Ni2AgAl5 (P2, #3) | GGA-PBEsol | mean density of states in a window of roughly ±0.2 eV centred on EF 0.330 states/eV per atom
SnGeTe3 (P-31m, #162) | SCAN (remark: doubtful: it includes the strain energy of another functional's geometry) | formation enthalpy -0.11 eV per atom
Pd5Cu (P-6m2, #187) | GGA-PBEsol | volume 14.1 Å³/atom
Na2PdBr6 (R-3) | HSE06+D3(BJ) | conduction-band effective mass 1.18 m0